Computed values

1. ferroelectric orthorhombic HfO2, oxygen vacancy adjacent to aluminum incorporated on the hafnium sublattice (VO–AlHf), charge 0, spin 1/2, on the O site with 4 Hf at a mean 2.18 Å, about C1 symmetry, nucleus: Hf with 6 O at 2.03 to 2.25 Å, 3.42 Å from the atom with the most spin: DD-PBE0 on HSE06 geometries (remark: hardly checked against measurements for such a metal; the electron may be partly the host's own; the orbital term is left out, and may be large; the isotropic part lacks core polarization) A_iso(¹⁷⁷Hf) 23.9 MHz, ¹⁷⁷Hf anisotropic hyperfine parameter b (A∥ = a + 2b) 7.17 MHz